Calculated properties

rev-vdW-DF2//r²SCAN+rVV10 predicts that the reaction [C6H6N]* + Mo(NtBu)2(NMe2)2 → NMe2* + [C6H6N]Mo(NtBu)2(NMe2) (Mo(NtBu)2(NMe2)2 = bis(tert-butylimido)bis(dimethylamido)molybdenum) at a full inhibitor layer of aniline (bound by aniline → C6H6N* + ½ H2; 4.5 per nm²) on clean TiN (100) facet (1.78 nm² of surface per supercell) (remark: not checked against measurements; from a constrained structure, not a true saddle) has a transition-state energy (relative to the separated reactants) of 5.60 eV.

rev-vdW-DF2 predicts that H atom adsorbed on Ru(0001) at a H precoverage of 5.0 nm⁻² (slab area 1.59 × 10⁻¹⁴ cm² per cell) (remark: this method missed its lab check on clean surfaces) has a formation energy (against H2(g)) of -0.58 eV.

r²SCAN+rVV10 predicts that the reaction Ti-O + H2 → Ti-H + H-O of one molecule with one Ti-O bond in amorphous TiO2 (at one 1.92 Å bond picked as typical, with the attacked Ti bonded to 6 O, and the leaving O to 3 Ti at angles of 97° and 155° to the bond, with the molecule beside it, before it reacts) (remark: a learned potential made the glass; other bonds change too) has a distance from the attacked Ti to the leaving O of 1.97 Å, a distance from the attacked Ti to the molecule's attacking H of 2.14 Å, a distance from the molecule's attacking H to the transferred H of 0.75 Å and a distance from the leaving O to the transferred H of 2.10 Å.

r2SCAN predicts that an O atom (bonded to 3 In; 2.88 Å from the defect) at interstitial H (charge -1; as H on metal; nearest metals Zn at 1.7 Å, In at 1.9 Å, Zn at 3.2 Å, Ga at 3.3 Å and Ga at 3.3 Å) in In-Ga-Zn oxide (amorphous, 1:1:2 metal atomic ratio) (remark: such values missed their lab check; a learned potential made the glass; usually not the lowest form at this charge) has a quadrupole coupling C_Q of ¹⁷O of 6.12 MHz and a field-gradient asymmetry η of 0.19.

transition-state theory on r²SCAN+rVV10 gives the reaction [CH3O]* + Hf(NMe2)4 → NMe2* + [CH3O]Hf(NMe2)3 (Hf(NMe2)4 = tetrakis(dimethylamido)hafnium) at a full inhibitor layer of trimethoxy(propyl)silane (bound by Si(nPr)(OMe)3 → SiC5H13O2* + CH3O*; 1.3 per nm²) on bare C54-TiSi2(001) (1.57 nm² cell, gas at 10 Pa) (remark: not checked against measurements; a higher saddle may lie on the way; an unconfirmed saddle; the slab has a lower form; with estimated vibrations) a log10 of the prefactor of the reaction from the adsorbed state in s⁻¹ (250 °C) of 8.1 and a log10 of the rate constant of the reaction from the adsorbed state in s⁻¹ (250 °C) of -2.6.

r2SCAN predicts that Hf at the Si position in 4H-SiC (4H polytype, charge 0, on the Si site with 4 C at 1.88 to 1.89 Å, atom: Si with 4 C at 1.88 to 1.92 Å, 4.9 Å from the defect) has a Bader charge of Si (ground state) of 2.72 e and a change in the Bader charge of Si (from the perfect crystal) of -0.02 e.

r²SCAN ΔSCF on r²SCAN+rVV10 geometries gives a C atom (bonded to 3 H and C) of intact adsorbed EtOH on pristine (010) facet of Pnma NiSi (smallest lattice constant b) (at a coverage of 0.89/nm²) (remark: not checked against measurements; the thin slab distorts; the surface is metastable, as it has a lower form; the hole is probably overscreened in this small cell) a core-level C 1s binding-energy shift (relative to C bonded to 3 H and C in gaseous EtOH, after adding the adsorbate-free surface's work function) of -0.39 eV and a final-state (screening) part of the C 1s shift (relative to C bonded to 3 H and C in gaseous EtOH, after adding the adsorbate-free surface's work function) of -1.86 eV.

scalar-relativistic PBE0 predicts that a free pair of neutral oxygen and cesium atoms (state: lowest found, energy reference: free atoms) (remark: not checked against measurements) has an interaction energy (1.1 Å apart) of 41.41 eV, an interaction energy (1.2 Å apart) of 23.61 eV, an interaction energy (1.3 Å apart) of 12.91 eV, an interaction energy (1.4 Å apart) of 6.543 eV, an interaction energy (1.5 Å apart) of 2.754 eV and an interaction energy (1.6 Å apart) of 0.475 eV.

r2SCAN predicts that an In atom (with a share of the trapped electrons; neighbours O at 2.03, 2.21, 2.52 and 2.55 Å; nearest metal Ga at 2.59 Å; 2.82 Å from the defect) at an O vacancy holding one H (charge -1; as H on metal; the missing O was bonded to 3 Ga; nearest metals Ga at 1.8 Å, Ga at 2.0 Å, Ga at 2.3 Å, In at 2.8 Å and Ga at 2.9 Å) in amorphous In-Ga-Zn oxide (In:Ga:Zn = 1:4:1) (remark: not checked against measurements; a learned potential made the glass; metals trap two of the electrons, and in HSE06 such forms are almost never as stable as charge +1; includes a lasting rearrangement of the glass; without the cell's charged background, about 0.2 eV higher per unit of positive charge; with the core hole its sign may differ) has an initial-state In 1s binding-energy shift (relative to its element's mean in the defect-free film) of 0.62 eV and an initial-state In 1s binding-energy shift (relative to the same atom without the defect) of 0.40 eV.

detailed balance with unit sticking on rev-vdW-DF2 predicts that SiBr3N(CH3)2 adsorbed on Si-terminated TaSi2(10-12) (remark: this method missed its lab check on binding energies) has a log10 of the desorption rate constant in s⁻¹ (200 °C) of 10.6, a log10 of the desorption rate constant in s⁻¹ (300 °C) of 11.9 and a log10 of the desorption rate constant in s⁻¹ (400 °C) of 12.8.

PBE0-D3(BJ)//ωB97X-D3(BJ) predicts that the gas-phase dissociative electron attachment e⁻ + SbH2(OMe) → SbH(OMe) + H⁻ (remark: not checked against measurements) has a thermochemical threshold energy at 0 K of 2.06 eV.

r²SCAN+rVV10 gives tetrakis(tert-butoxo)hafnium adsorbed on a full inhibitor layer of (dimethylamino)trimethylsilane (bound by SiMe3(NMe2) → SiC5H14N* + ½ H2; 2.0 per nm²), less one molecule per cell, on clean W(110) (1.48 nm² of surface per supercell) (remark: not checked against measurements) a molecular adsorption energy (negative if bound) of -1.33 eV.

ωB97M-V with measured sublimation enthalpies gives the reaction Rh(MeCp)(chd)(g) + 6 N2H4(g) → Rh(s) + 12 HCN(g) + 27/2 H2(g) (chd: 1,3-cyclohexadiene) (remark: this method missed its lab check) a reaction enthalpy at 298 K of 9.60 eV.

ωB97M-V//PBE0-D3(BJ) predicts that the gas-phase reaction CH2ICHO → CH2CHO + I has a reaction enthalpy at 298 K of 185.4 kJ/mol.

r2SCAN gives the Si self-interstitial in Hf2Si (No. 140) (remark: not checked against measurements) a migration volume (along c) of 2.2 Å³, a Vineyard attempt frequency (along c) of 1.6 THz and a magnitude of the saddle's imaginary frequency (along c) of 2.5 THz.

r²SCAN + SOC + Boltzmann transport with a constant mean free path gives CsCl-type CaHg (Pm-3m) (r2SCAN structure) (remark: not checked against measurements) a transverse orbital magnetoresistance Δρ/ρ (averaged over three axes, with field times mean free path at 100 T nm) of 0.92 %, a transverse orbital magnetoresistance Δρ/ρ (averaged over three axes, with field times mean free path at 1000 T nm) of 27 %, a longitudinal orbital magnetoresistance Δρ/ρ (averaged over three axes, with field times mean free path at 100 T nm) of 0.085 % and a longitudinal orbital magnetoresistance Δρ/ρ (averaged over three axes, with field times mean free path at 1000 T nm) of 2.9 %.

rev-vdW-DF2 on r²SCAN+rVV10 geometries gives one Pb atom on suspended single-layer 1H-WSe2 containing one W vacancy (remark: not checked against measurements; a trap on the path costs more to leave; from below, a trap on the path costs more to leave; assumes that the spin changes freely; leaving the opening costs more) a barrier to pass through the sheet from where it lands (from above) of 1.25 eV and a barrier to pass through the sheet from where it lands (from below) of 1.23 eV.

optB88-vdW//rev-vdW-DF2 gives MoH2(cyclo[C(CH2CH2)CHCHCHCH])(EtCp) adsorbed on Mo(110) (remark: the same calculation in rev-vdW-DF2 missed its lab check) a formation energy (against Mo(s), CH4(g) and H2(g)) of 9.58 eV.

r2SCAN gives an O atom (bonded to 2 In, 1 Ga and 1 Zn; 2.66 Å from the defect) at interstitial H (charge -1; as H on metal; nearest metals Ga at 1.7 Å, Ga at 1.8 Å, In at 2.7 Å, Zn at 3.0 Å and Ga at 3.3 Å) in In-Ga-Zn oxide (amorphous, 2:1:2 metal atomic ratio) (remark: not checked against measurements; a learned potential made the glass; usually not the lowest form at this charge; without the cell's charged background, about 0.2 eV higher per unit of positive charge; with the core hole its sign may differ) an initial-state O 1s binding-energy shift (relative to its element's mean in the defect-free film) of -0.19 eV and an initial-state O 1s binding-energy shift (relative to the same atom without the defect) of -0.03 eV.

r2SCAN gives substitutional Cl on the Rh site at the Σ3 (112)[1-10] symmetric tilt grain boundary of CsCl-type RhAl (substitutional at a Rh site 0.8 Å from the GB plane, one solute per 0.87 nm²) (remark: not checked against measurements) a segregation energy from a substitutional site in bulk RhAl (negative if bound) of -1.69 eV.

LDA gives wurtzite AlN with Be on 8.33% of the cation sites and Zr on 8.33% of the cation sites (stress-free, one quasi-random Al40Be4Zr4N48 cell) a static permittivity perpendicular to c (at fixed strain) of 9.32 and a static permittivity along c (at fixed strain) of 13.27.

ωB97M-V/SMD//B3LYP-D4 gives Si-N bond breaking by H2O (aqueous, Si3N4 cluster model SiF3-NHSiH3) (extra explicit H2O: 3, medium: pure water, mechanism: associative) (remark: this method missed its lab check; no saddle was found, so a constrained structure stands in for it) an electronic energy of the fourth transition state relative to the separated reactants (Si-N breaks) of -46.6 kJ/mol.

ωB97M-V//ωB97X-D3(BJ) predicts that gaseous OsOCl3 (name: trichlorooxoosmium) has a Os 5d share of the extra electron's orbital in the relaxed anion of 67 %, a Cl 3p share of the extra electron's orbital in the relaxed anion of 25 %, a O 2p share of the extra electron's orbital in the relaxed anion of 6 % and a root-mean-square radius of the extra electron's orbital in the relaxed anion of 1.6 Å.

r²SCAN on r²SCAN+rVV10 geometries predicts that one CO2 molecule in organosilica glass (SiCOH) with Si:CH3 = 3:1 (model composition Si30C10O55H30) (at the migration bottleneck of one glass model, centred 1.24 Å from the nearest atom before gas insertion, tightest contact 2.37 Å from guest C to host H) (remark: not checked against measurements; the glass is a bond-switching model; one of the path's saddles is unconfirmed, so the barrier may be too low) has a barrier to permeation (highest point of the easiest path through the glass, relative to the free gas) of 0.42 eV and a barrier to diffusion (highest point of the easiest path through the glass, relative to the lowest site) of 0.59 eV.

LAK ΔSCF on r²SCAN geometries predicts that a Ga atom (with a share of the trapped electrons; neighbours O at 1.86, 1.87 and 1.90 Å; nearest metal In at 2.57 Å; 1.85 Å from the defect) at an O vacancy holding one H (charge -1; as H on metal; the missing O was bonded to 2 In, 1 Ga and 1 Zn; nearest metals Ga at 1.9 Å, Zn at 1.9 Å, In at 2.1 Å, In at 2.3 Å and In at 3.7 Å) in In-Ga-Zn oxide (amorphous, 3:1:2 metal atomic ratio) (remark: not checked against measurements; a learned potential made the glass; metals trap two of the electrons, and in HSE06 such forms are almost never as stable as charge +1; without the cell's charged background, about 0.2 eV higher per unit of positive charge) has a core-level Ga 2p binding-energy shift (relative to its element's mean in the defect-free film) of -0.47 eV.

transition-state theory on optB88-vdW//r²SCAN+rVV10 predicts that the reaction MoF6 → MoF5* + F* at a full inhibitor layer of butylphosphonic acid (bound by BuPO3H2 + OH* → PC4H10O3* + H2O; 3.4 per nm²) on amorphous SiO2 with 4.1 OH per nm² (1.45 nm² cell, gas at 10 Pa) (remark: not checked against measurements; an unconfirmed saddle; one patch of a glass that a learned potential made; the slab has a lower form; with estimated vibrations) has a log10 of the rate constant of the reaction from the adsorbed state in s⁻¹ (400 °C) of -0.4.

LDA predicts that rocksalt AlN co-doped with 8.33% Be on the cation sublattice and 8.33% O on the anion sublattice (zero stress, one Al44Be4N44O4 special quasirandom structure (SQS)) (remark: the same calculation in r2SCAN+rVV10 missed its lab check) has an energy relative to the wurtzite phase of 202.4 meV per formula unit.

r²SCAN with semicore states gives an O atom (bonded to 2 In, 1 Ga and 1 Zn at 1.88 to 2.36 Å) in In-Ga-Zn oxide (amorphous, 2:2:1 metal atomic ratio) (quenched sample no. 5, free of defects) (remark: such values missed their lab check; a learned potential made the glass; the sign means little, as η is near 1) a quadrupole coupling C_Q of ¹⁷O of -2.22 MHz.

r²SCAN ΔSCF on HSE06 geometries predicts that an O atom (bonded to 2 Si at 1.61 to 1.62 Å with an angle of 139°; 3.8 Å from the defect's centre; 3.0 Å into the amorphous SiO2 from the interface) at a Si dangling bond (backed by three Si, a centre of the Pb family) with added Cl (charge 0; 0.2 Å into the Si from the interface) in a stack of Si(001)–SiO2 interface model 3 (remark: atoms' shifts narrowly missed their lab check; one small model of the interface) has a core-level O 1s binding-energy shift (relative to the same atom without the defect) of -0.11 eV.

HISS gives Ru on Ga's site in zinc-blende GaP (F-43m) (net spin 0 μB at charge +1 and 1 μB at charge 0) (remark: such values missed their lab check) a relaxation energy (charge +1, from the geometry of charge 0) of 0.23 eV, a Huang Rhys factor (charge +1, from the geometry of charge 0) of 11, an effective phonon energy (charge +1, along the +1/0 configuration coordinate) of 20 meV, a relaxation energy (charge 0, from the geometry of charge +1) of 0.24 eV, a Huang Rhys factor (charge 0, from the geometry of charge +1) of 11 and an effective phonon energy (charge 0, along the +1/0 configuration coordinate) of 21 meV.

HSE06 gives a carbon dangling bond (C on a top-layer Si site, with three C neighbors) near the interface between SiO2 and the polar faces of 4H-SiC (model 4) (0.9 Å into the 4H-SiC from interface 1, the Si face, (0001), of 4H-SiC against SiO2, total charge 0, reaction: C• + H2O → C-OH + H) (remark: one path at one site in one model; not checked against measurements) an energy of the initial state relative to the neutral dangling bond alone and H2O in the gas of 0.21 eV, an energy of the transition state relative to the neutral dangling bond alone and H2O in the gas of 2.61 eV and an energy of the final state relative to the neutral dangling bond alone and H2O in the gas of 1.74 eV.

ωB97M-V//ωB97X-D3(BJ) gives the gas-phase reaction RuOI2⁻ → RuOI + I⁻ (remark: not checked against measurements; unsure, as CCSD(T) disagrees; a ground state's spin is unsure) a dissociation energy at 0 K of 2.63 eV.